First-principles data

With DFT-r2SCAN, we obtain for v_Ca^× (site 2 of 2) in Ca3MgO4 (P4/mmm) (32 atoms per supercell) a net spin magnetisation per cell of 1.999 μB and a maximum local spin moment of 0.576 μB.
With TM, we obtain for Ti_W^× in K2N4TiW (I-4) (40 atoms per supercell) a net spin magnetisation per cell of 1.998 μB and a maximum local spin moment of 0.213 μB.
Calculations on Cd_In (site 1 of 2) in AlAs3In2 (P63mc) (1/16 substitution) with DFT-PBEsol (remark: doubtful) yield a net spin magnetisation per cell of 0.472 μB and a maximum local spin moment of 0.048 μB.
With DFT-r2SCAN, we obtain for Al8CdMn3Si (Cm) (pair arrangement: intermediate) (remark: doubtful: the moment doesn't fit the electron count, so bands are partly filled on this k-mesh) a net spin magnetisation per cell of 10.78 μB and a maximum local spin moment of 2.165 μB.
With DFT-PBEsol, we obtain for Fe_Si in α-cristobalite silica (12.5% Fe doping) a net spin magnetisation per cell of 4 μB and a maximum local spin moment of 2.856 μB.
With DFT-HSE06, we obtain for a neutral Zn-on-Si antisite in Zn2SnSiN4 (I-4) (40-atom cell) (remark: doubtful) a net spin magnetisation per cell of 0.250 μB and a maximum local spin moment of 0.037 μB.
Calculations on a neutral N vacancy (next to 2 In, 3 Sc and 1 Y) in YSc2InN4 (P2/m) (32-atom cell) with HSEsol (remark: doubtful) yield a net spin magnetisation per cell of 0.000 μB and a maximum local spin moment of 0.000 μB.
With DFT (LDA), we obtain for v_Au^× in AgAuCoSn2 (P3m1) (30 atoms per supercell) (remark: doubtful) a net spin magnetisation per cell of 0.015 μB.
Calculations on Cl substituting for F (next to 1 Au) in CuAuF5 (C2/c) (1 in 20) with LDA+U yield a net spin magnetisation per cell of 4 μB and a maximum local spin moment of 0.731 μB.
Calculations on Co_Mg in EuH6Mg2 (P4/mmm) (1/8 substitution) with DFT-PBEsol yield a net spin magnetisation per cell of 29 μB and a maximum local spin moment of 6.611 μB.
With DFT-PBEsol, we obtain for Be_Si in zircon (ZrSiO4) (1/8 substitution) a net spin magnetisation per cell of 1.928 μB and a maximum local spin moment of 0.268 μB.
With WC, we obtain for In_Ge in Fe3GeSn2 (P6/mmm) (1/6 substitution) (remark: not the ground state; doubtful) a net spin magnetisation per cell of 33.03 μB.
Calculations on Y_Sr (site 3 of 3) in O9Sc4Sr3 (R3) (1/6 substitution) with DFT-r2SCAN yield a net spin magnetisation per cell of 1 μB and a maximum local spin moment of 0.065 μB.
Calculations on Sc substituting for Zn in ZnTe (F-43m) (1 in 16) with r²SCAN+rVV10 (remark: doubtful: the moment doesn't fit the electron count, so bands are partly filled on this k-mesh) yield a net spin magnetisation per cell of 0.775 μB and a maximum local spin moment of 0.464 μB.
Calculations on Au_Fe in FeLa2LiO6 (R-3) (1/4 substitution) with DFT-PBEsol (remark: not the ground state) yield a net spin magnetisation per cell of 9 μB and a maximum local spin moment of 2.228 μB.
Calculations on a vanadium substitutional on yttrium in CaO4Y2 (Fd-3m) (1/16 substitution) with DFT-PBEsol yield a net spin magnetisation per cell of 2 μB and a maximum local spin moment of 1.572 μB.
Calculations on v_Ga^× (site 2 of 2) in CdGa2Se2Te2 (P1) (35 atoms per supercell) with DFT-r2SCAN yield a net spin magnetisation per cell of 1 μB and a maximum local spin moment of 0.321 μB.
With DFT-r2SCAN, we obtain for Al substituting for Sn in Mg3CdSn2O8 (C2/m) (1 in 4) a net spin magnetisation per cell of 1 μB and a maximum local spin moment of 0.220 μB.
With r²SCAN+D3(BJ), we obtain for v_Mg^× (site 3 of 3) in Mg2O3Zn (Cmmm) (48 atoms per supercell) (remark: doubtful) a net spin magnetisation per cell of 0.438 μB and a maximum local spin moment of 0.041 μB.
With DFT-PBEsol, we obtain for Si_N in Ca2N2Sr (P-3m1) (1/12 substitution) a net spin magnetisation per cell of 1 μB and a maximum local spin moment of 0.385 μB.
Calculations on P_O in α-lithium oxide (1/16 substitution) with WC yield a net spin magnetisation per cell of 1 μB and a maximum local spin moment of 0.303 μB.
With mBEEF, we obtain for Pt_Al in AlCoMn2 (F-43m) (1/8 substitution) (remark: doubtful: the moment doesn't fit the electron count, so bands are partly filled on this k-mesh) a net spin magnetisation per cell of 65.41 μB and a maximum local spin moment of 3.618 μB.
Calculations on In substituting for Se (site 1 of 2) in SeS2 (P1) (1 in 12) with mBEEF (remark: doubtful) yield a net spin magnetisation per cell of 0.998 μB.
Calculations on Ga_Cd (site 1 of 2) in BeCd3Te4 (I-42m) (1/15 substitution) with DFT-r2SCAN yield a net spin magnetisation per cell of 0.998 μB and a maximum local spin moment of 0.227 μB.